First-principles data

| compound | symmetry | method | remark | calculated isolated monolayer bandgap [eV] |
|---|---|---|---|---|
| 2H-molybdenum(IV) selenide | - | r2SCAN+D4 | - | 1.56 |
| thallium monofluoride-I | - | optB86b-vdW | - | 3.64 |
| TbOCl (terbium oxide chloride) | R-3m | r2SCAN+rVV10 | 4f levels left out | 4.82 |
| 2H-stannic sulfide | - | r2SCAN+rVV10 | - | 1.95 |
| LuCI | C2/m | r2SCAN+rVV10 | - | 0.00 |
| tetragonal silver monoiodide | P4/nmm | r2SCAN+D4 | - | 2.55 |